| compound | symmetry | system | method | minimum optical phonon frequency ω_min at the Γ point (imaginary modes negative) [1/cm] |
|---|---|---|---|---|
| B19 IrW | No. 51 | -1.5% biaxial strain in the (010) plane | r²SCAN | 97.48 |